Simulation summary

- lithium scandium oxide (LiScO<sub>2</sub>) (Fd-3m): r2SCAN mean atomic volume 10.2 Å3/atom
- RbYSe4 (P4/nbm): r2SCAN+rVV10 mean atomic volume 27.7 Å3/atom
- Na3AuCd2S2 (R-3m): PBE mean atomic volume 23.5 Å3/atom
- K<sub>2</sub>MgPd<sub>2</sub> (P4/nmm): PBEsol mean atomic volume 33.4 Å3/atom
- CdCuLiS<sub>2</sub> (P3m1): r2SCAN mean atomic volume 18.2 Å3/atom
- Cu<sub>4</sub>Ga<sub>3</sub>Nb<sub>6</sub> (P2<sub>1</sub>2<sub>1</sub>2<sub>1</sub>): PBEsol mean atomic volume 14.7 Å3/atom
- BBiMgPd<sub>6</sub> (F-43m): r2SCAN mean atomic volume 15.5 Å3/atom
- Na4Ga3N3 (P3m1): r2SCAN mean atomic volume 18.4 Å3/atom
- Bi<sub>2</sub>CsPbPt<sub>3</sub> (R-3m): r2SCAN mean atomic volume 32.6 Å3/atom
- caesium pyrosulfate (Cs<sub>2</sub>S<sub>2</sub>O<sub>7</sub>) (C2): r2SCAN mean atomic volume 21.1 Å3/atom
- potassium calcium triiodide (KCaI<sub>3</sub>) (R-3): r2SCAN+rVV10 mean atomic volume 43.8 Å3/atom
- skutterudite-type NiSb<sub>3</sub>: r2SCAN mean atomic volume 24.2 Å3/atom